Calculated properties

mBEEF run on CGe3Si3Sn (space group Amm2, orthorhombic) finished: DOS near E_F (about ±0.2 eV) = 0.232 states/eV per atom
PBEsol+D3(BJ) run on magnesium beryllium antimonide MgBe2Sb2 (space group P-3m1, trigonal) finished: DOS near E_F (about ±0.2 eV) = 0.094 states/eV per atom
r²SCAN run on Nb-Zn-Ga compound NbZn2Ga (space group P4/mmm, tetragonal) finished: DOS near E_F (about ±0.2 eV) = 0.196 states/eV per atom, Fermi-surface average of v_F = 7.984 10⁵ m/s
r²SCAN run on Zn3Al (space group C2/m), -1% biaxial strain in the (010) plane finished: DOS near E_F (about ±0.2 eV) = 0.260 states/eV per atom, Fermi-surface average of v_F = 14.06 10⁵ m/s
TASK run on lanthanum tin germanide La4SnGe3 (space group Cm, monoclinic), -1% biaxial strain in the (010) plane finished: DOS near E_F (about ±0.2 eV) = 0.679 states/eV per atom
GGA-PBEsol run on MoAl (space group P4/mmm) finished: DOS near E_F (about ±0.2 eV) = 0.665 states/eV per atom, Fermi-surface average of v_F = 6.832 10⁵ m/s
DFT-LDA run on La-Hg-Al compound LaHg3Al (space group I4mm, tetragonal), +1% biaxial strain in the (001) plane, other dimensions held finished: DOS near E_F (about ±0.2 eV) = 0.400 states/eV per atom, energy difference ΔE with respect to the unstrained lattice = 2.409 meV per atom, mean in-plane stress (negative in compression) = 1.653 GPa
r²SCAN run on Mg-Ru-Ga compound Mg2RuGa (space group P6_3/mmc, hexagonal) finished: DOS near E_F (about ±0.2 eV) = 0.473 states/eV per atom
r²SCAN run on Y-Ti-Mn compound YTi2Mn3 (space group P4/mmm, tetragonal) (remark: doubtful) finished: DOS near E_F (about ±0.2 eV) = 1.053 states/eV per atom, spin polarisation near the Fermi level = -40.68 %, largest local magnetic moment (spin contribution) = 3.621 μB
GGA-PBEsol run on Ti-Rh-Ag compound TiRhAg2 (space group I4/mmm, tetragonal), at 1.5 GPa finished: DOS near E_F (about ±0.2 eV) = 0.415 states/eV per atom, Fermi-surface average of v_F = 4.059 10⁵ m/s
GGA-PBEsol run on hafnium zirconium tin carbide HfZrSnC (space group P-6m2, hexagonal) finished: DOS near E_F (about ±0.2 eV) = 0.385 states/eV per atom, G_Hill = 94.06 GPa, modulus of elasticity (Hill average) = 231.8 GPa, elastic stiffness constant C11 = 259.2 GPa, elastic stiffness constant C12 = 64.22 GPa, elastic stiffness constant C13 = 98.20 GPa
rev-vdW-DF2 run on Hf2Se3Te3Ti (space group P3m1, trigonal) finished: DOS near E_F (about ±0.2 eV) = 0.279 states/eV per atom
GGA-PBEsol run on AsCZr2 (space group P6_3/mmc, hexagonal) finished: DOS near E_F (about ±0.2 eV) = 0.635 states/eV per atom, G_Hill = 83.26 GPa, modulus of elasticity (Hill average) = 215.0 GPa, elastic stiffness constant C11 = 231.6 GPa, elastic stiffness constant C12 = 126.0 GPa, elastic stiffness constant C13 = 137.6 GPa
r2SCAN+rVV10 run on Hf-Ti-Mn-Al compound Hf2TiMnAl3 (space group P6mm, hexagonal), +1% uniaxial strain along [11-20] (remark: doubtful) finished: DOS near E_F (about ±0.2 eV) = 0.469 states/eV per atom, spin polarisation near the Fermi level = 38.87 %, largest local magnetic moment (spin contribution) = 3.396 μB, energy difference ΔE with respect to the unstrained lattice = 0.898 meV per atom, uniaxial tensile stress (negative in compression) = 1.723 GPa
DFT-LDA run on AgIn5 (space group P-62m) finished: DOS near E_F (about ±0.2 eV) = 0.412 states/eV per atom
DFT-LDA run on vanadium selenide V2Se (space group P4/nmm, tetragonal) finished: DOS near E_F (about ±0.2 eV) = 0.834 states/eV per atom